First-principles data

At the r2SCAN+rVV10 level, the (100) surface of CaMnSb2 (space group P4/nmm) (ending in CaMnSb2 over CaMnSb2) shows an outward relaxation of surface Ca atoms relative to the slab center of -0.24 Å, an outward relaxation of surface Mn atoms relative to the slab center of -0.32 Å and an outward relaxation of surface Sb atoms relative to the slab center of 0.10 Å.

According to r²SCAN, the (110) surface of EuPt4In (space group F-43m) (ending in half a plane of Pt over EuPt2In) has an outward relaxation of surface Pt atoms relative to the slab center of -0.15 Å.

According to r²SCAN, the ScRh3Ga2 (10-10) surface (space group #164) (terminated by RhGa over ScRh) has an outward relaxation of surface Rh atoms relative to the slab center of -0.16 Å and an outward relaxation of surface Ga atoms relative to the slab center of -0.10 Å.

At the r²SCAN level, the (110) surface of Ag2Zn2F7 (space group Fd-3m) (ending in half a plane of AgZn over 2 F) shows an outward relaxation of surface Ag atoms relative to the slab center of 0.43 Å and an outward relaxation of surface Zn atoms relative to the slab center of -0.13 Å.

At the r2SCAN+U level, the Mn2Sc2O7 (110) surface (space group #227) (terminated by a half-occupied layer of O over a half-occupied layer of MnSc, a half-occupied layer of O and MnScO3) shows an outward relaxation of surface O atoms relative to the slab center of -0.16 Å.

At the r²SCAN level, the FeWN2 (0001) surface (space group #194) (terminated by a half-occupied layer of Fe over N) shows an outward relaxation of surface Fe atoms relative to the slab center of -0.25 Å.

At the r²SCAN level, the Ti3InN (010) surface (space group #65) (terminated by a half-occupied layer of In over 2 Ti) shows an outward relaxation of surface In atoms relative to the slab center of 0.00 Å.

According to r²SCAN, the CeB2C (10-11) surface (space group #166) (terminated by a half-occupied layer of B2C over Ce) has an outward relaxation of surface B atoms relative to the slab center of -0.30 Å and an outward relaxation of surface C atoms relative to the slab center of 0.02 Å.

At the r²SCAN level, the CdAl4O7 (100) surface (space group #15) (terminated by a half-occupied layer of CdO over AlO2) shows an outward relaxation of surface Cd atoms relative to the slab center of -0.77 Å and an outward relaxation of surface O atoms relative to the slab center of -0.45 Å.

According to r²SCAN, the cadmium germanium nitride (010) surface (space group #33) (terminated by N over CdGe) has an outward relaxation of surface N atoms relative to the slab center of 0.07 Å.

According to r²SCAN, the CaAg4 (101) surface (space group #87) (terminated by a half-occupied layer of Ca over Ag) has an outward relaxation of surface Ca atoms relative to the slab center of -0.05 Å.

At the r²SCAN level, the ilmenite-type calcium stannate (10-14) surface (terminated by O over 2 O) shows an outward relaxation of surface O atoms relative to the slab center of -0.10 Å.

At the r²SCAN level, the (11-20) surface of GdAlO3 (space group R-3c) (ending in 2 O over O) shows an outward relaxation of surface O atoms relative to the slab center of -0.19 Å.

According to r²SCAN, the (10-1) surface of WAs2 (space group C2/m) (ending in As over As and W) has an outward relaxation of surface As atoms relative to the slab center of -0.10 Å.

According to r²SCAN, the CuAs2O6 (100) surface (space group #15) (terminated by O over O, As and O) has an outward relaxation of surface O atoms relative to the slab center of -0.19 Å.

According to r²SCAN, the EuPdIn2 (021) surface (space group #63) (terminated by Eu over In) has an outward relaxation of surface Eu atoms relative to the slab center of -0.12 Å.

According to r²SCAN, the (111) surface of B2 MnNi (space group Pm-3m) (ending in half a plane of Ni over Mn) has an outward relaxation of surface Ni atoms relative to the slab center of -0.30 Å.

At the r2SCAN+rVV10 level, the sulfur trioxide (001) surface (space group #14) (terminated by O over O and SO) shows an outward relaxation of surface O atoms relative to the slab center of 0.02 Å.

At the r²SCAN level, the A15 V3Al (100) surface (terminated by a half-occupied layer of V over V2Al) shows an outward relaxation of surface V atoms relative to the slab center of -0.04 Å.

At the r2SCAN+rVV10 level, the (100) surface of ScOI (space group C2/m) (ending in I over I and 2 Sc) shows an outward relaxation of surface I atoms relative to the slab center of 0.01 Å.

At the r2SCAN+U+rVV10 level, the rhombohedral chromium tribromide (0001) surface (terminated by 3 Br over 2 Cr) shows an outward relaxation of surface Br atoms relative to the slab center of 0.02 Å.

According to r²SCAN, the MgRhTeO6 (10-12) surface (space group #163) (terminated by 2 O over 2 O and RhTe) has an outward relaxation of surface O atoms relative to the slab center of 0.04 Å.

According to r2SCAN+rVV10, the Ba4Ga4SnSe12 (100) surface (space group #114) (terminated by Se over Ga and BaSe) has an outward relaxation of surface Se atoms relative to the slab center of 0.00 Å.

At the r²SCAN level, the TaVW (001) surface (space group #74) (terminated by a half-occupied layer of V over Ta) shows an outward relaxation of surface V atoms relative to the slab center of -0.12 Å.

At the r²SCAN level, the GdBiO4 (010) surface (space group #15) (terminated by 2 O over Gd) shows an outward relaxation of surface O atoms relative to the slab center of -0.04 Å.

At the r²SCAN level, the (10-10) surface of Fe5Ge (space group P-3m1) (ending in 2 Fe over FeGe) shows an outward relaxation of surface Fe atoms relative to the slab center of -0.14 Å.

According to r²SCAN, the La2Rh5B4 (111) surface (space group #69) (terminated by a half-occupied layer of Rh over La) has an outward relaxation of surface Rh atoms relative to the slab center of -0.16 Å.

At the r2SCAN+rVV10 level, the (110) facet of potassium tetrabromoplatinate(II) (space group #123) (terminated by a half-occupied layer of K over Br) shows an outward relaxation of surface K atoms relative to the slab center of -0.42 Å.

According to r²SCAN, the Mg2Pd3Sn (0001) surface (space group #164) (terminated by a half-occupied layer of Sn over Pd) has an outward relaxation of surface Sn atoms relative to the slab center of -0.13 Å.

According to r²SCAN, the fcc silver (111) surface (terminated by Ag over Ag) has an outward relaxation of surface Ag atoms relative to the slab center of -0.01 Å.

According to r²SCAN, the NdGeSi (011) surface (space group #74) (terminated by Nd over Si) has an outward relaxation of surface Nd atoms relative to the slab center of -0.39 Å.

According to r²SCAN, the CaAgSb (101) surface (space group #62) (terminated by Sb over Ca) has an outward relaxation of surface Sb atoms relative to the slab center of 0.04 Å.